Formula & Symmetry & Method & Result \\
\hline
zinc palladium chloride (ZnPdCl6) & P-31c, No. 163 & r2SCAN+rVV10 & m_n* parallel to the (001) plane 6.2 m0; conduction-band effective mass along c 3.5 m0 \\
strontium palladium gallium antimonide (SrPd2GaSb) & P4/nmm, No. 129 & DFT (r2SCAN) & density of states at the Fermi level with spin-orbit coupling 0.59 per eV per atom \\
Mo4GaGeC2 & P-6m2 & DFT (r2SCAN) & unsigned quadrupole coupling constant (QCC) of Ge 69.1 MHz; highest ν_NQR(Ge) 11.5 MHz; EFG V_zz (C) 0.26 ×10²¹ V/m²; η of the EFG at C 0.00 \\
Y-Zr-Al compound Y2ZrAl & Imm2, No. 44 & DFT (r2SCAN) & bare conduction-electron plasma energy E_p 3.14 eV; lowest principal unscreened plasma frequency 2.51 eV; first (lowest) plasmon energy 13.74 eV; solar absorptance at zero transmittance 43 %; daylight transmittance of a 10 nm film 22 %; hyperbolic bandwidth 0.00 eV \\